r²SCAN+rVV10 run on hydroxylated monoclinic ZrO2(-111) surface bearing 4.5 bridging OH/nm², after 1.5 OH/nm² were substituted by Cl, cell area 1.33 nm² finished: number of cleaved back bonds in the supercell = 0.0
r²SCAN+rVV10 run on hydroxylated wurtzite ZnO(0001) (5.6 bridging OH/nm²) following adsorption of 1.8 HF/nm², cell area 1.08 nm² (remark: a rebuilt layer, which a real surface needn't reach; the polar slab has an unscreened field) finished: number of cleaved back bonds in the supercell = 6
r²SCAN+rVV10 run on initially unpassivated TiN(100) with chlorine adsorbed to an areal density of 16.8 atoms/nm², cell area 0.71 nm² (remark: a rebuilt layer, which a real surface needn't reach; the slab may be too thin) finished: number of cleaved back bonds in the supercell = 10
r²SCAN+rVV10 run on 4H-SiC(0001), with one H on each top Si atom, after adsorbing 4.1 H per nm², cell area 0.98 nm² (remark: a rebuilt layer, which a real surface needn't reach; on the hexagonally stacked one of this polytype's two terraces) finished: number of cleaved back bonds in the supercell = 5
r²SCAN+rVV10 run on bare W(110) following hydrogen adsorption, 10.6 × 10¹⁴ cm⁻² H added, cell area 0.85 nm² finished: number of cleaved back bonds in the supercell = 0.0
r²SCAN+rVV10 run on initially bare Si0.5Ge0.5(100), with buckled dimers (p(2×2)), after adsorbing 3.3 Br per nm², cell area 1.23 nm² (remark: one random arrangement of the alloy) finished: number of cleaved back bonds in the supercell = 0.0
r²SCAN+rVV10 run on initially bare monoclinic HfO2(-111), after adsorbing 5.3 HCl per nm², 1.31 nm² cell (remark: a rebuilt layer, which a real surface needn't reach) finished: number of cleaved back bonds in the supercell = 5
r²SCAN+rVV10 run on initially bare bixbyite In2O3(111) surface after replacement of 0.6 O/nm² with F (2 F per O replaced), cell area 1.78 nm² finished: number of cleaved back bonds in the supercell = 0.0